Simulation summary

At the r²SCAN level, Mg2Hg3Zn2Te7 (space group No. 8) shows an E_f of -0.53 eV/atom.

According to PET-MAD-S 1.6 (machine-learned potential), Ca2Ag7AuP4 (space group No. 6) has an E_f of -0.35 eV/atom.

At the r²SCAN-L level, Cr2Fe5 (space group No. 139) (remark: doubtful: it includes the strain energy of another functional's geometry) shows an E_f of 0.06 eV/atom.

At the RPA@r²SCAN level, KNaLiRhH6 (space group No. 216) (remark: doubtful: it includes the strain energy of another functional's geometry) shows an E_f of -0.35 eV/atom.

At the r²SCAN level, Al4PAsBiSb (space group No. 6) shows an E_f of -0.32 eV/atom.

According to GGA-PBEsol, InAl3As2Sb2 (space group P3m1) has an E_f of -0.18 eV/atom.

According to GGA-PBEsol, Zr4AlC2Sb (space group No. 187) has an E_f of -0.80 eV/atom.

According to GGA-PBEsol, Au3TaS4 (space group P-43m) has an E_f of -0.36 eV/atom.

At the GGA-PBEsol level, M'-lutetium tantalate (space group No. 13) shows an E_f of -3.32 eV/atom.

According to PET-MAD-S 1.6 (machine-learned potential), ordered Ba0.75Ca0.25Te (space group No. 13) has an E_f of -2.09 eV/atom.

According to LDA, Fe4Pt3Ni (space group No. 123) (remark: doubtful: it includes the strain energy of another functional's geometry) has an E_f of -0.11 eV/atom.

According to HSE, ordered Na1.5Li0.5CuAs (space group No. 6) (remark: doubtful: it includes the strain energy of another functional's geometry) has an E_f of -0.47 eV/atom.

At the r²SCAN+D4 level, Li4CuNBr2 (space group No. 71) shows an E_f of -1.10 eV/atom.

At the PET-OMat-S (machine-learned potential) level, Sc4CBiPb (space group No. 63) shows an E_f of -0.68 eV/atom.

At the LDA level, HgZnSTe (space group Cm) (remark: doubtful: it includes the strain energy of another functional's geometry) shows an E_f of -0.34 eV/atom.

At the GGA-PBEsol level, NaAcPb2Se3S (space group No. 44) shows an E_f of -1.13 eV/atom.

At the r²SCAN level, HfAgZn (space group No. 187) shows an E_f of -0.09 eV/atom.

According to r²SCAN+D3(BJ), Ti9Zn3C2N (space group No. 164) has an E_f of -0.74 eV/atom.

According to MACE-MPA-0 (machine-learned potential), BaSn2O3 (space group No. 15) has an E_f of -1.94 eV/atom.

At the GGA-PBEsol level, HfTa3WC5 (space group No. 107) shows an E_f of -0.57 eV/atom.

According to HSE, SrHfO3 (space group Ima2) has an E_f of -3.37 eV/atom. Experiment gives SrHfO3 (monoclinic) a formation enthalpy of -1827 kJ/mol.

According to r²SCAN, TbNi2P2 (space group I4/mmm) (remark: doubtful: it includes the strain energy of another functional's geometry) has an E_f of -1.07 eV/atom.

At the PET-MAD-S 1.6 (machine-learned potential) level, La2PtGa (space group P21/m) shows an E_f of -0.93 eV/atom.

At the r²SCAN level, Ba5V5O14 (space group No. 164) shows an E_f of -2.97 eV/atom.